First-principles data

At the r2SCAN ΔSCF on HSE06 geometries level, a Si atom (bonded to 3 C at 1.82 to 1.84 Å; 2.1 Å from the defect's centre; 6.9 Å into the 4H-SiC from the interface) at a C vacancy (charge +2; 6.9 Å into the 4H-SiC from the interface) in a stack of SiO₂ film on (112̄0)-oriented 4H-SiC (remark: atoms' shifts narrowly missed their lab check; one small model of the interface; the frozen core made Si's shifts 12% too large in test molecules) shows a Si 2p chemical shift relative to the same atom in the absence of the defect of 1.01 eV.